{"compound": "RbFe2AuCl8", "space_group": "P-1", "method": "r²SCAN+U+rVV10", "largest spin moment within a sphere [μB]": 3.87}
{"compound": "HgFe2Cl8", "space_group": "C2/m", "method": "r²SCAN+U+rVV10", "largest spin moment within a sphere [μB]": 3.86}
{"compound": "Tl2CrZr2Se6", "space_group": "C2/m", "method": "r²SCAN+rVV10", "largest spin moment within a sphere [μB]": 3.37}
{"compound": "AgCrHfSe4", "space_group": "Imma", "method": "r²SCAN", "largest spin moment within a sphere [μB]": 2.97, "best other order less best altermagnet [meV per magnetic atom]": -39}
{"compound": "Ba3MgMo2O9", "space_group": "C2", "method": "r²SCAN+U", "largest spin moment within a sphere [μB]": 0.49, "best other order less best altermagnet [meV per magnetic atom]": -26}
{"compound": "Mg14MnVO16", "space_group": "P4/mmm", "method": "r²SCAN+U", "largest spin moment within a sphere [μB]": 4.15}
{"compound": "KBeCrS3", "space_group": "Cmcm", "method": "r²SCAN", "largest spin moment within a sphere [μB]": 2.78, "mean spin splitting in the top 1 eV of filled states [eV]": 0.015, "mean spin splitting in the bottom 1 eV of empty states [eV]": 0.003, "best other order less best altermagnet [meV per magnetic atom]": 0.1}
{"compound": "Zr2TiGa2", "space_group": "Immm", "method": "r²SCAN", "largest spin moment within a sphere [μB]": 0.63}
{"compound": "Mn2CoRh", "space_group": "Imm2", "method": "r²SCAN", "largest spin moment within a sphere [μB]": 3.66}
{"compound": "NaAuUTe3", "space_group": "Cmcm", "method": "r²SCAN+rVV10", "largest spin moment within a sphere [μB]": 2.22, "best other order less best altermagnet [meV per magnetic atom]": -13}
{"compound": "W2CrAl", "space_group": "Immm", "method": "r²SCAN", "largest spin moment within a sphere [μB]": 1.86}
{"compound": "Y6AlSe3", "space_group": "P21/m", "method": "r²SCAN+rVV10", "largest spin moment within a sphere [μB]": 0.22}